Calculated properties

At the DFT-PBEsol level, N substituting for O (next to 2 Zr) in ordered PbZr0.5Ti0.5O3 (Cm) (1 in 18) shows a ΔE_sub of 5.2 eV.
At the DFT (r2SCAN) level, the RuAl8 (100) surface (I4/mmm) (12.6 Å film) shows an E_surf of 1.0 J/m2.
According to HSE12s, CaMgY2 (P4/mmm) has a density of states N(E) averaged over approximately EF ± 0.2 eV of 0.769 states/eV per atom and an average vF of 2.453 10⁵ m/s.
According to r2SCAN+D3(BJ), a neutral Mo-on-Ta antisite (site 1 of 2) in Ta2WMoS8 (P3m1) (48-atom cell, from the pure elements) has a formation energy of 0.5 eV.
According to DFT-PBEsol, Ca2Pd (P-62m) has a density of states N(E) averaged over approximately EF ± 0.2 eV of 0.483 states/eV per atom, a shear modulus (VRH average) of 17.77 GPa, a VRH Young's modulus of 46.69 GPa, a single-crystal elastic constant C11 of 61.50 GPa, a single-crystal elastic constant C12 of 32.90 GPa and a single-crystal elastic constant C13 of 33.37 GPa.
At the PBEsol+D3(BJ) level, AuI (C2/m) shows an electron effective mass of 0.29 m0.
At the DFT-PBEsol level, ScHf2Si2 (P4/mbm) shows a lowest zone-center optical phonon frequency (negative if imaginary) of 101.1 cm⁻¹.
According to DFT (r2SCAN), Bi2Sb2Te3 (R-3m) has a unit-cell edge length a of 4.392 Å and a c of 43.26 Å.
At the HISS+SOC level, the SnHg3Se4 (010) surface (Pmn21) (15.0 Å film) shows a calculated lowest direct bandgap of 1.625 eV.
According to DFT (r2SCAN), neutral Cu at an interstitial site in Cs2TaOCl5 (I4mm) (36-atom cell, from the pure elements) has a formation energy of 1.9 eV.
At the HSE12 level, the (11-20) surface of MgHfSn2 (R-3m) (8.3 Å film) shows a density of states N(E) averaged over approximately EF ± 0.2 eV of 0.360 states/eV per atom.
At the DFT (r2SCAN) level, the Au2AgZn (110) surface (P4/mmm) (4.2 Å film) shows a density of states N(E) averaged over approximately EF ± 0.2 eV of 0.234 states/eV per atom.